Computed values

Crystal; Space group; System; Functional; Remark; Result
Hf2Ni4ZnAl; P-3m1; Pb substituting for Al, 1 in 4; HISS; -; mean density of states in a window of roughly ±0.4 eV centred on E_F 0.432 states/eV per atom
SrRuZnP; P4/nmm; -; HSE; -; mean density of states in a window of roughly ±0.4 eV centred on E_F 0.330 states/eV per atom
Ni2Ge; P63/mmc, #194; substitutional Be on the Ni site (14-fold site), 1 in every 24 substituted; HSE; -; mean density of states in a window of roughly ±0.4 eV centred on E_F 0.352 states/eV per atom
SrMg7Al5; Cm, #8; neutral He interstitial, 26 atoms per supercell; HSE; -; mean density of states in a window of roughly ±0.4 eV centred on E_F 0.333 states/eV per atom
Ga3Al4N3As4; Imm2, #44; substitutional Si on the As site (site 2 of 4), Si doping level: 12.5%; r2SCAN+SOC; -; mean density of states in a window of roughly ±0.4 eV centred on E_F 0.113 states/eV per atom
Mn5Si3-type Y5Si3; -; substitutional Mn on the Si site, 1 in every 12 substituted; HSE; -; "mean density of states in a window of roughly ±0.4 eV centred on E_F 0.474 states/eV per atom; spin polarisation of the electronic states near the Fermi level -7.34 %; net spin magnetisation per cell 1.704 μB; maximum spin magnetic moment on a single atom 4.225 μB"
LaNiGe3; I4mm, #107; substitutional Si on the Ge site (5-fold site), 1 in every 15 substituted; TM; -; mean density of states in a window of roughly ±0.4 eV centred on E_F 0.278 states/eV per atom
ordered Hf1.5Zr0.5N; P-3m1, #164; -; r2SCAN+SOC; -; mean density of states in a window of roughly ±0.4 eV centred on E_F 0.599 states/eV per atom
Y6As2PS3; P-1, #2; substitutional C on the S site (site 2 of 2), 1 in every 9 substituted; HISS; -; mean density of states in a window of roughly ±0.4 eV centred on E_F 0.226 states/eV per atom
La4CuO7; C2/m; Hf substituting for La (8-fold site), 1 in 12; r²SCAN; -; mean density of states in a window of roughly ±0.4 eV centred on E_F 0.095 states/eV per atom
Co3Ni4Al7; Pm, #6; neutral C interstitial, 28 atoms per supercell; HSE; -; mean density of states in a window of roughly ±0.4 eV centred on E_F 0.286 states/eV per atom
Sc8Co6GaGe; I4/mmm; -; r²SCAN; -; "mean density of states in a window of roughly ±0.4 eV centred on E_F 0.354 states/eV per atom; spin polarisation of the electronic states near the Fermi level 21.40 %; maximum spin magnetic moment on a single atom 1.194 μB"
Sc4GeTe3; Cmmm; As substituting for Ge, 1 in 4; LDA; -; mean density of states in a window of roughly ±0.4 eV centred on E_F 0.540 states/eV per atom
D019 Fe3Ge; P63/mmc; Ni substituting for Fe, 16.7% Ni; PBEsol+SOC; -; "mean density of states in a window of roughly ±0.4 eV centred on E_F 0.840 states/eV per atom; net spin magnetisation per cell 11.2 μB; maximum spin magnetic moment on a single atom 2.279 μB; highest atom-resolved orbital moment m_L in absolute value 0.062 μB"
LaCu10In; Pmmm, #47; neutral Cu-site vacancy (site 4 of 5), 24 atoms per supercell; r2SCAN+SOC; -; mean density of states in a window of roughly ±0.4 eV centred on E_F 0.397 states/eV per atom
ordered Mg0.5Zn0.5Ga3; P4/mmm, #123; -; AM05; -; mean density of states in a window of roughly ±0.4 eV centred on E_F 0.366 states/eV per atom
ordered Sc2Te0.5Se0.5; Cmcm, #63; -; HSE; -; "mean density of states in a window of roughly ±0.4 eV centred on E_F 0.637 states/eV per atom; ΔE_mix vs. I4/mmm Sc2Te and I4/mmm Sc2Se 23.91 meV per atom"
ordered Hf2Ge0.5Si0.5; P4/mcc, #124; -; LDA; doubtful; mean density of states in a window of roughly ±0.4 eV centred on E_F 0.459 states/eV per atom
Sc3Se; I-4, #82; -; optB88-vdW; -; mean density of states in a window of roughly ±0.4 eV centred on E_F 1.198 states/eV per atom
TiAl3-type Pd3In; -; substitutional Sn on the In site, 1 in every 8 substituted; GGA-PBEsol; doubtful: the average over energy may be far from the value at the Fermi level itself, and can even change the other way; mean density of states in a window of roughly ±0.4 eV centred on E_F 0.542 states/eV per atom
Zr2InN; P63/mmc; -; LDA; -; mean density of states in a window of roughly ±0.4 eV centred on E_F 0.404 states/eV per atom
GaAl3N2As2; Pm, #6; -; LDA; -; mean density of states in a window of roughly ±0.4 eV centred on E_F 0.054 states/eV per atom
CeNiB4; I4/mmm, #139; substitutional Ba on the Ce site (21-fold site), 1 in every 4 substituted; HSE; -; mean density of states in a window of roughly ±0.4 eV centred on E_F 0.433 states/eV per atom
Pd12AgSn3; P4/mmm, #123; substitutional In on the Sn site (site 1 of 2), 1 in every 6 substituted; r²SCAN; -; mean density of states in a window of roughly ±0.4 eV centred on E_F 0.678 states/eV per atom
NaFeH3; P63/mmc, #194; substitutional Li on the Fe site, 1 in every 6 substituted; LDA; -; "mean density of states in a window of roughly ±0.4 eV centred on E_F 0.272 states/eV per atom; spin polarisation of the electronic states near the Fermi level -87.72 %; net spin magnetisation per cell 8.994 μB; maximum spin magnetic moment on a single atom 2.954 μB"
MgHfAl2; P4/mmm, #123; neutral Al-site vacancy, 32 atoms per supercell; r²SCAN; -; mean density of states in a window of roughly ±0.4 eV centred on E_F 0.319 states/eV per atom
PdAg15; P-6m2, #187; -; LDA; -; mean density of states in a window of roughly ±0.4 eV centred on E_F 0.307 states/eV per atom
PdAl; P213, #198; substitutional Au on the Pd site, 1 in every 16 substituted; AM05; -; mean density of states in a window of roughly ±0.4 eV centred on E_F 0.223 states/eV per atom
HfTiAl4; F-43m; Pb substituting for Al, 1 in 32; r²SCAN; -; mean density of states in a window of roughly ±0.4 eV centred on E_F 0.424 states/eV per atom
TiMo3Se7Te; P1; neutral Mo-on-Se antisite (site 2 of 7), 24-atom cell; HSE; doubtful: the average over energy may be far from the value at the Fermi level itself, and can even change the other way; mean density of states in a window of roughly ±0.4 eV centred on E_F 0.151 states/eV per atom
Ga5N4As; R3m, #160; substitutional C on the N site (site 2 of 4), 1 in every 16 substituted; r²SCAN; -; mean density of states in a window of roughly ±0.4 eV centred on E_F 0.057 states/eV per atom
B3N2As; P3m1, #156; neutral As-site vacancy (site 1 of 2), 48 atoms per supercell; GFN1-xTB (tight binding); -; mean density of states in a window of roughly ±0.4 eV centred on E_F 0.093 states/eV per atom